Calculated properties

With SevenNet-0 (machine-learned potential), we obtain for Ge$_6$O$_8$Si (F$\bar{4}$3m, no. 216) a longitudinal speed of sound in a polycrystal of 3.902 km/s, a transverse speed of sound in a polycrystal of 2.190 km/s and an elastic Debye temperature of 284.9 K.

With PBEsol, we obtain for CoCu$_3$Pt$_2$ (Pmmm, no. 47) a longitudinal speed of sound in a polycrystal of 4.765 km/s, a transverse speed of sound in a polycrystal of 2.385 km/s and an elastic Debye temperature of 342.7 K.

With MACE-MPA-0 (machine-learned potential), we obtain for Nb15Sn (Pm-3m) a longitudinal speed of sound in a polycrystal of 4.895 km/s, a transverse speed of sound in a polycrystal of 1.701 km/s and an elastic Debye temperature of 218.3 K.

With SevenNet-l3i5 (machine-learned potential), we obtain for HfCo3 (Pm-3m) a longitudinal speed of sound in a polycrystal of 4.470 km/s, a transverse speed of sound in a polycrystal of 1.819 km/s and an elastic Debye temperature of 261.1 K.

Calculations on Cd$_3$Cr (Pm$\bar{3}$m, no. 221) with MACE-MPA-0 (machine-learned potential) (remark: not the ground state) yield a longitudinal speed of sound in a polycrystal of 3.410 km/s, a transverse speed of sound in a polycrystal of 1.722 km/s and an elastic Debye temperature of 210.3 K.

Calculations on CoPtTiZn (F$\bar{4}$3m, no. 216) with PET-OMat-S (machine-learned potential) (remark: not the ground state) yield a longitudinal speed of sound in a polycrystal of 4.534 km/s, a transverse speed of sound in a polycrystal of 1.893 km/s and an elastic Debye temperature of 264.8 K.

Calculations on Fe6Ga2N (Fm-3m) with MACE-MPA-0 (machine-learned potential) (remark: doubtful: the cell is unstable against strain in DFT) yield a longitudinal speed of sound in a polycrystal of 5.627 km/s, a transverse speed of sound in a polycrystal of 2.592 km/s and an elastic Debye temperature of 388.2 K.

With PET-OMat-S (machine-learned potential), we obtain for CoMo$_4$Nb (F$\bar{4}$3m, no. 216) (in the NbFe$_4$Co lattice) a longitudinal speed of sound in a polycrystal of 7.862 km/s, a transverse speed of sound in a polycrystal of 3.155 km/s and an elastic Debye temperature of 461.1 K.

Calculations on AgBiCsRb (Amm2, no. 38) with r2SCAN yield a longitudinal speed of sound in a polycrystal of 2.010 km/s, a transverse speed of sound in a polycrystal of 0.999 km/s and an elastic Debye temperature of 95.73 K.

Calculations on ZrCu4Cd (F-43m) with PET-OMat-S (machine-learned potential) yield a longitudinal speed of sound in a polycrystal of 4.696 km/s, a transverse speed of sound in a polycrystal of 2.513 km/s and an elastic Debye temperature of 341.4 K.

Calculations on GeSc$_2$Se$_4$ (Fd$\bar{3}$m, no. 227) with SevenNet-0 (machine-learned potential) yield a longitudinal speed of sound in a polycrystal of 3.426 km/s, a transverse speed of sound in a polycrystal of 1.227 km/s and an elastic Debye temperature of 139.1 K.

With SevenNet-l3i5 (machine-learned potential), we obtain for Ir3Ge (Pm-3m) a longitudinal speed of sound in a polycrystal of 4.866 km/s, a transverse speed of sound in a polycrystal of 2.160 km/s and an elastic Debye temperature of 296.6 K.